Relaxed structures from a DFT study of Au on Al's site at the Al core of the 90° Shockley partial in AlSb (F-43m)

They can include metastable forms and reference structures, such as a clean host or a free molecule. Learned potentials proposed many of the starting structures, and made any amorphous part.

The defect in the dipole's cell (Al287AuSb288, charge -2), relaxed in r2SCAN:
576
Lattice="21.3824 -21.4636 0.0156 23.9224 21.4636 -0.0279 0 0 17.4789" pbc="T T T"
Al 19.6 -13.854 0.009
Sb 11.951 -11.197 0.019
Sb 19.561 -11.172 0.013
Sb 27.096 -11.158 0.002
Al 22.089 -10.282 0.01
Sb 22.12 -7.604 0.019
Sb 29.617 -7.601 0.013
Al 9.38 -6.706 0.031
Al 17.08 -6.692 0.008
Al 24.644 -6.7 0.014
Al 32.128 -6.734 0.029
Sb 32.168 -4.074 0.028
Sb 9.294 -4.035 0.048
Sb 17.202 -4.011 0.004
Sb 24.762 -4.025 0.021
Al 4.198 -3.126 0.004
Al 19.773 -3.129 0.013
Al 27.286 -3.106 0.004
Sb 20.124 -0.466 0.004
Sb 3.91 -0.444 0.015
Sb 27.623 -0.445 0.003
Al 22.661 0.454 -0.002
Sb 23.016 3.119 0.012
Sb 30.642 3.072 0.002
Sb 38.588 3.085 0.005
Sb 15.644 3.27 0.022
Al 33.263 3.886 0.04
Al 25.56 4.027 0.01
Al 41.108 4.036 -0.016
Al 18.134 4.087 0.023
Sb 33.315 6.609 0.016
Sb 18.206 6.741 0.017
Sb 25.683 6.705 0.009
Al 35.856 7.549 -0.01
Al 13.219 7.629 -0.006
Al 20.707 7.621 0.01
Al 28.222 7.592 0.011
Sb 13.213 10.278 -0.009
Sb 20.729 10.288 0.007
Sb 28.261 10.274 0.003
Al 15.721 11.137 0.024
Al 23.233 11.189 -0.001
Al 30.797 11.161 0.009
Sb 30.772 13.847 -0.005
Sb 23.195 13.865 -0.01
Al 18.186 14.687 -0.013
Al 25.706 14.762 -0.012
Sb 25.601 17.44 -0.025
Al 20.553 18.314 -0.021
Sb 15.694 13.792 0.051
Al 34.69 -3.293 0.162
Al 8.673 0.421 0.151
Al 15.091 0.685 0.356
Sb 35.167 -0.677 0.616
Al 12.748 0.698 1.47
Sb 37.821 -0.652 1.904
Sb 13.319 -3.897 2.041
Al 13.258 -6.606 2.13
Sb 31.233 -0.478 2.126
Al 42.85 0.476 2.141
Sb 11.941 3.204 2.083
Al 7.071 4.077 2.127
Al 9.467 7.661 2.142
Sb 23.997 21.008 2.134
Sb 18.504 -18.322 2.18
Al 21.02 -17.426 2.18
Sb 20.881 -14.75 2.187
Sb 28.367 -14.723 2.169
Al 15.746 -13.897 2.193
Al 23.396 -13.862 2.181
Sb 15.742 -11.189 2.191
Sb 23.345 -11.185 2.19
Sb 30.823 -11.156 2.18
Al 10.694 -10.258 2.213
Al 18.284 -10.282 2.199
Al 25.854 -10.276 2.191
Al 33.346 -10.343 2.192
Sb 33.334 -7.701 2.193
Sb 18.32 -7.591 2.211
Sb 25.876 -7.603 2.197
Sb 10.712 -7.546 2.212
Al 20.865 -6.705 2.205
Al 28.386 -6.704 2.193
Sb 5.497 -4.006 2.205
Sb 20.988 -4.024 2.217
Sb 28.476 -4.032 2.193
Al 38.249 -3.283 2.165
Al 30.991 -3.156 2.205
Al 15.962 -3.071 2.181
Al 23.534 -3.116 2.203
Sb 23.837 -0.446 2.211
Al 19.032 0.438 2.242
Al 5.117 0.454 2.246
Al 26.388 0.471 2.171
Sb 4.615 3.11 2.175
Sb 19.297 3.112 2.206
Sb 26.811 3.131 2.198
Al 37.168 3.877 2.177
Al 21.805 4.023 2.206
Al 29.398 3.995 2.192
Al 14.39 4.169 2.172
Sb 37.125 6.601 2.172
Sb 21.926 6.7 2.197
Sb 29.493 6.686 2.196
Sb 14.454 6.809 2.198
Al 32.056 7.543 2.209
Al 16.969 7.616 2.201
Al 24.44 7.61 2.194
Sb 16.978 10.269 2.203
Sb 24.482 10.289 2.187
Sb 32.088 10.255 2.192
Al 19.474 11.166 2.192
Al 27.004 11.189 2.186
Sb 19.435 13.832 2.183
Sb 26.98 13.871 2.178
Al 21.927 14.744 2.176
Al 29.506 14.775 2.181
Sb 21.816 17.416 2.161
Al 24.304 18.33 2.156
Al 35.833 -6.855 2.28
Al 8.022 -3.058 2.254
Sb 16.54 -0.452 2.285
Sb 34.513 3.013 2.281
Sb 35.792 -4.211 2.372
Sb 7.701 -0.387 2.467
Al 33.716 0.43 2.553
Sb 12.769 -0.401 3.977
Sb 41.515 -0.457 4.247
Al 38.916 0.441 4.188
Al 12.157 -3.002 4.281
Al 30.077 0.445 4.307
Sb 15.551 3.115 4.332
Sb 38.567 3.104 4.337
Sb 8.245 3.262 4.348
Al 41.109 4.022 4.33
Al 10.734 4.138 4.288
Sb 10.719 6.792 4.308
Sb 25.565 17.418 4.348
Al 20.547 18.336 4.331
Sb 22.258 -18.336 4.376
Al 24.757 -17.434 4.376
Sb 17.068 -14.759 4.371
Sb 24.63 -14.763 4.375
Al 19.599 -13.864 4.372
Al 27.127 -13.862 4.37
Sb 11.959 -11.201 4.391
Sb 19.562 -11.181 4.378
Sb 27.074 -11.196 4.375
Al 22.09 -10.29 4.376
Al 29.573 -10.308 4.369
Al 14.483 -10.237 4.37
Sb 29.564 -7.659 4.378
Sb 22.121 -7.61 4.384
Sb 14.5 -7.524 4.353
Al 32.088 -6.881 4.377
Al 17.064 -6.662 4.399
Al 24.642 -6.702 4.381
Al 9.452 -6.556 4.394
Sb 32.071 -4.251 4.364
Sb 39.479 -4.091 4.379
Sb 17.155 -3.972 4.419
Sb 24.758 -4.026 4.385
Sb 9.482 -3.823 4.403
Al 4.147 -3.138 4.376
Al 19.746 -3.112 4.406
Al 27.282 -3.12 4.377
Sb 3.773 -0.468 4.355
Sb 27.553 -0.448 4.375
Al 15.268 0.427 4.446
Al 1.253 0.458 4.353
Al 22.665 0.456 4.435
Sb 23.031 3.122 4.393
Sb 30.648 3.087 4.404
Al 18.056 4.003 4.38
Al 25.569 4.036 4.383
Sb 33.315 6.629 4.423
Sb 18.172 6.675 4.38
Sb 25.697 6.718 4.378
Al 35.868 7.548 4.368
Al 20.676 7.582 4.38
Al 28.236 7.613 4.374
Al 13.215 7.655 4.379
Sb 13.207 10.299 4.381
Sb 20.712 10.254 4.373
Sb 28.288 10.304 4.368
Al 15.73 11.11 4.395
Al 23.216 11.168 4.372
Al 30.827 11.214 4.367
Sb 15.716 13.754 4.421
Sb 23.178 13.843 4.362
Sb 30.838 13.921 4.36
Al 18.184 14.705 4.372
Al 25.686 14.743 4.36
Al 34.504 -3.314 4.545
Sb 20.114 -0.449 4.494
Al 33.281 3.918 4.473
Al 8.827 0.677 4.72
Sb 33.983 -0.691 5.027
Al 11.176 0.668 5.812
Sb 31.373 -0.662 6.351
Sb 37.931 -0.501 6.433
Sb 11.915 3.181 6.449
Al 30.955 -3.291 6.547
Al 38.214 -3.182 6.543
Al 42.748 0.453 6.47
Sb 4.603 3.124 6.549
Al 14.406 4.049 6.528
Sb 14.434 6.716 6.547
Sb 37.195 6.688 6.548
Al 9.475 7.643 6.504
Sb 19.435 13.809 6.547
Sb 26.965 13.85 6.543
Al 21.917 14.748 6.541
Al 29.488 14.75 6.538
Sb 21.798 17.425 6.524
Al 24.286 18.336 6.527
Sb 23.931 21.011 6.495
Sb 18.462 -18.336 6.555
Al 20.983 -17.437 6.562
Sb 20.861 -14.759 6.565
Sb 28.362 -14.713 6.572
Al 23.377 -13.868 6.564
Al 15.796 -13.847 6.561
Sb 15.767 -11.153 6.553
Sb 23.331 -11.191 6.567
Sb 30.826 -11.165 6.551
Al 18.306 -10.271 6.566
Al 25.84 -10.287 6.56
Al 33.338 -10.315 6.58
Al 10.694 -10.248 6.572
Sb 33.328 -7.67 6.587
Sb 18.341 -7.588 6.57
Sb 25.858 -7.618 6.569
Sb 10.703 -7.534 6.575
Al 35.84 -6.85 6.609
Al 20.883 -6.704 6.574
Al 28.37 -6.742 6.567
Al 13.249 -6.598 6.558
Sb 28.434 -4.079 6.569
Sb 5.465 -4.038 6.551
Sb 21.01 -4.027 6.58
Sb 13.298 -3.888 6.56
Al 7.975 -3.07 6.562
Al 23.556 -3.119 6.581
Al 15.909 -3.035 6.626
Sb 7.368 -0.451 6.644
Sb 23.896 -0.453 6.607
Al 4.888 0.445 6.577
Al 26.429 0.477 6.588
Sb 19.266 3.105 6.574
Sb 26.806 3.14 6.576
Sb 34.735 3.081 6.647
Al 21.788 4.01 6.572
Al 29.377 4.021 6.567
Al 37.279 3.998 6.564
Al 7.069 4.09 6.559
Sb 21.917 6.69 6.566
Sb 29.487 6.706 6.565
Al 16.945 7.571 6.563
Al 24.435 7.597 6.563
Al 32.039 7.591 6.579
Sb 16.972 10.226 6.57
Sb 24.476 10.276 6.556
Sb 32.081 10.289 6.559
Al 19.466 11.143 6.556
Al 26.999 11.171 6.554
Sb 35.804 -4.206 6.654
Al 18.804 0.449 6.666
Sb 16.191 -0.362 6.815
Al 35.468 0.481 6.868
Sb 11.103 -0.426 8.313
Al 11.775 -3.018 8.643
Al 10.737 4.127 8.63
Sb 22.255 -18.338 8.748
Sb 24.638 -14.759 8.749
Al 27.125 -13.815 8.748
Sb 27.088 -11.151 8.748
Al 14.493 -10.257 8.745
Al 29.596 -10.266 8.735
Sb 14.527 -7.556 8.728
Sb 39.469 -4.107 8.712
Al 4.16 -3.13 8.742
Sb 41.633 -0.465 8.701
Sb 27.756 -0.448 8.697
Al 1.216 0.449 8.742
Al 30.363 0.445 8.688
Al 39.091 0.402 8.652
Sb 8.309 3.112 8.698
Sb 30.696 3.11 8.72
Sb 38.579 3.068 8.741
Sb 15.634 3.254 8.745
Al 41.099 4.023 8.728
Sb 33.324 6.655 8.749
Sb 10.708 6.779 8.685
Al 13.214 7.625 8.725
Al 20.699 7.616 8.749
Al 35.875 7.564 8.736
Sb 13.207 10.274 8.738
Sb 20.722 10.284 8.746
Sb 28.262 10.271 8.744
Al 23.225 11.185 8.738
Al 30.796 11.165 8.75
Sb 23.181 13.86 8.729
Sb 30.766 13.85 8.733
Al 18.18 14.694 8.722
Al 25.69 14.754 8.727
Sb 25.571 17.428 8.712
Al 20.542 18.321 8.714
Al 24.759 -17.437 8.756
Sb 17.068 -14.755 8.752
Al 19.597 -13.857 8.756
Sb 11.96 -11.186 8.758
Sb 19.562 -11.173 8.757
Al 22.091 -10.281 8.756
Sb 22.126 -7.601 8.764
Sb 29.613 -7.604 8.752
Al 9.364 -6.673 8.759
Al 17.085 -6.685 8.76
Al 24.652 -6.697 8.762
Al 32.128 -6.747 8.77
Sb 32.176 -4.083 8.766
Sb 9.264 -3.994 8.766
Sb 17.204 -4.005 8.768
Sb 24.782 -4.017 8.767
Al 19.776 -3.125 8.772
Al 27.316 -3.108 8.765
Sb 3.752 -0.465 8.786
Sb 20.117 -0.461 8.801
Al 8.602 0.413 8.817
Al 22.669 0.451 8.785
Sb 23.015 3.118 8.765
Al 25.559 4.025 8.765
Al 33.306 3.952 8.786
Al 18.124 4.077 8.758
Sb 18.199 6.733 8.755
Sb 25.683 6.703 8.754
Al 28.224 7.587 8.757
Al 15.726 11.103 8.75
Sb 15.707 13.748 8.765
Al 34.699 -3.287 8.879
Al 15.035 0.677 9.094
Sb 35.186 -0.675 9.234
Al 12.654 0.703 10.154
Sb 13.282 -3.86 10.8
Sb 37.819 -0.643 10.751
Sb 11.961 3.235 10.789
Sb 18.488 -18.328 10.932
Al 21.002 -17.428 10.936
Sb 20.878 -14.751 10.936
Sb 28.373 -14.727 10.912
Al 15.749 -13.896 10.937
Al 23.392 -13.858 10.935
Sb 15.748 -11.188 10.934
Sb 23.35 -11.18 10.937
Sb 30.823 -11.155 10.917
Al 10.694 -10.252 10.947
Al 18.288 -10.281 10.944
Al 25.858 -10.267 10.94
Al 33.338 -10.325 10.937
Sb 25.89 -7.595 10.943
Sb 10.704 -7.54 10.933
Al 28.402 -6.692 10.94
Al 13.243 -6.579 10.878
Sb 5.47 -4.022 10.932
Sb 28.514 -4.02 10.949
Al 38.235 -3.278 10.916
Al 15.93 -3.066 10.931
Al 5.08 0.435 10.933
Al 26.524 0.449 10.927
Al 42.809 0.467 10.9
Sb 4.641 3.107 10.911
Sb 26.838 3.121 10.934
Al 37.172 3.872 10.923
Al 29.426 3.974 10.948
Al 7.111 4.068 10.869
Al 14.402 4.189 10.886
Sb 37.135 6.6 10.915
Sb 21.914 6.696 10.937
Sb 29.506 6.671 10.932
Sb 14.459 6.825 10.931
Al 16.973 7.623 10.939
Al 24.432 7.604 10.937
Al 9.473 7.66 10.867
Sb 16.978 10.275 10.947
Sb 24.473 10.283 10.927
Sb 32.088 10.257 10.931
Al 19.471 11.175 10.929
Al 26.996 11.18 10.925
Sb 19.426 13.841 10.923
Sb 26.966 13.86 10.915
Al 21.918 14.748 10.915
Al 29.49 14.764 10.918
Sb 21.8 17.419 10.902
Al 24.288 18.329 10.899
Sb 23.954 21.004 10.908
Sb 33.322 -7.681 10.951
Sb 18.329 -7.589 10.956
Al 35.844 -6.905 10.98
Al 20.876 -6.702 10.951
Sb 35.814 -4.29 11.044
Sb 21.01 -4.021 10.964
Al 23.562 -3.112 10.955
Al 31.039 -3.147 10.967
Al 7.971 -3.025 10.965
Sb 31.34 -0.477 10.96
Sb 23.931 -0.447 10.953
Al 18.945 0.442 11.012
Sb 34.524 3.048 10.998
Sb 19.271 3.11 10.953
Al 21.787 4.019 10.95
Al 32.063 7.547 10.958
Sb 7.642 -0.371 11.147
Sb 16.419 -0.434 11.082
Al 33.829 0.444 11.181
Sb 12.444 -0.311 12.732
Al 12.062 -2.973 13.027
Sb 41.553 -0.449 13.048
Al 38.946 0.405 12.994
Sb 8.417 3.287 13.028
Al 10.839 4.229 13.004
Sb 10.755 6.862 13.044
Sb 22.279 -18.335 13.115
Al 24.785 -17.44 13.108
Sb 17.065 -14.769 13.116
Sb 24.649 -14.763 13.116
Al 19.594 -13.867 13.118
Al 27.147 -13.853 13.112
Sb 11.957 -11.202 13.126
Sb 19.566 -11.184 13.121
Sb 27.096 -11.181 13.119
Al 22.094 -10.287 13.121
Al 29.594 -10.273 13.109
Al 14.479 -10.236 13.107
Sb 22.136 -7.608 13.126
Sb 29.605 -7.616 13.124
Sb 14.496 -7.52 13.087
Al 32.114 -6.758 13.133
Al 17.06 -6.66 13.137
Al 24.659 -6.693 13.127
Al 9.436 -6.583 13.116
Sb 39.477 -4.076 13.131
Sb 24.797 -4.019 13.13
Sb 9.434 -3.866 13.104
Al 4.151 -3.143 13.109
Al 19.742 -3.112 13.139
Al 27.328 -3.104 13.144
Sb 35.121 -0.682 13.136
Sb 3.814 -0.47 13.098
Sb 27.698 -0.446 13.143
Al 1.283 0.458 13.099
Al 22.677 0.45 13.146
Sb 15.514 3.132 13.072
Sb 23.031 3.118 13.125
Sb 38.551 3.076 13.093
Al 18.033 4.005 13.126
Al 25.577 4.022 13.118
Al 41.085 4.009 13.082
Sb 18.158 6.68 13.126
Sb 25.697 6.706 13.112
Al 35.868 7.544 13.109
Al 20.667 7.583 13.119
Al 28.238 7.599 13.109
Al 13.248 7.699 13.118
Sb 13.224 10.337 13.12
Sb 20.706 10.256 13.111
Sb 28.283 10.29 13.103
Al 15.744 11.141 13.141
Al 23.211 11.169 13.111
Al 30.821 11.199 13.108
Sb 23.173 13.845 13.1
Sb 30.824 13.901 13.094
Al 18.184 14.725 13.116
Al 25.682 14.743 13.097
Sb 25.565 17.418 13.086
Al 20.548 18.348 13.082
Sb 32.144 -4.11 13.165
Sb 17.149 -3.971 13.153
Al 34.635 -3.252 13.196
Sb 20.11 -0.449 13.215
Al 15.054 0.471 13.205
Sb 30.667 3.072 13.155
Al 33.283 3.904 13.215
Sb 33.322 6.62 13.163
Sb 15.715 13.781 13.165
Al 30.283 0.391 13.267
Au 8.833 0.672 13.413
Al 10.961 0.788 14.731
Al 5.079 0.439 15.249
Al 42.818 0.462 15.227
Sb 11.903 3.249 15.218
Al 7.159 4.052 15.241
Al 9.489 7.66 15.246
Sb 18.474 -18.332 15.296
Al 20.997 -17.436 15.296
Sb 20.873 -14.756 15.303
Sb 28.392 -14.737 15.298
Al 15.778 -13.864 15.297
Al 23.391 -13.864 15.299
Sb 15.759 -11.168 15.286
Sb 23.346 -11.184 15.306
Sb 30.836 -11.149 15.291
Al 10.691 -10.256 15.309
Al 18.298 -10.279 15.302
Al 25.856 -10.269 15.298
Al 33.344 -10.288 15.317
Sb 18.339 -7.596 15.302
Sb 25.888 -7.596 15.311
Sb 33.335 -7.641 15.324
Sb 10.698 -7.543 15.306
Al 20.881 -6.709 15.306
Al 28.401 -6.689 15.31
Al 13.239 -6.596 15.287
Sb 5.467 -4.056 15.287
Sb 21.01 -4.033 15.306
Sb 28.522 -4.025 15.326
Sb 13.279 -3.881 15.271
Al 8.01 -3.184 15.31
Al 38.227 -3.15 15.301
Al 23.556 -3.122 15.307
Al 31.016 -3.042 15.329
Sb 23.902 -0.457 15.313
Sb 31.699 -0.483 15.344
Sb 37.935 -0.48 15.265
Al 26.435 0.464 15.296
Sb 4.677 3.111 15.259
Sb 19.254 3.105 15.309
Sb 26.814 3.131 15.308
Al 21.783 4.007 15.302
Al 29.387 4.019 15.311
Al 37.237 3.953 15.303
Al 14.416 4.063 15.289
Sb 14.435 6.729 15.291
Sb 21.913 6.688 15.301
Sb 29.486 6.704 15.304
Sb 37.176 6.656 15.291
Al 16.945 7.59 15.313
Al 24.434 7.592 15.296
Al 32.043 7.573 15.322
Sb 16.969 10.249 15.323
Sb 24.474 10.272 15.292
Sb 32.081 10.275 15.3
Al 19.469 11.148 15.297
Al 26.997 11.164 15.289
Sb 19.438 13.812 15.286
Sb 26.963 13.844 15.279
Al 29.488 14.734 15.276
Al 21.921 14.75 15.284
Sb 21.81 17.426 15.267
Al 24.301 18.336 15.271
Sb 23.996 21.015 15.258
Al 35.843 -6.806 15.359
Sb 35.809 -4.165 15.395
Al 15.891 -3.03 15.352
Sb 7.601 -0.554 15.418
Al 18.772 0.451 15.371
Sb 34.696 3.003 15.388
Sb 16.137 -0.35 15.513
Al 35.301 0.353 15.535
Sb 11.153 -0.432 17.157
Al 30.194 0.399 17.32
Sb 14.525 -7.571 17.45
Al 11.796 -3.046 17.385
Sb 41.686 -0.469 17.441
Al 39.181 0.446 17.377
Al 10.735 4.154 17.414
Sb 10.707 6.8 17.44
Sb 22.286 -18.34 17.472
Al 24.793 -17.45 17.46
Sb 24.655 -14.768 17.477
Sb 17.07 -14.746 17.487
Al 27.141 -13.825 17.467
Al 14.486 -10.27 17.475
Al 29.6 -10.262 17.475
Sb 39.482 -4.121 17.451
Al 1.328 0.456 17.469
Sb 8.316 3.107 17.454
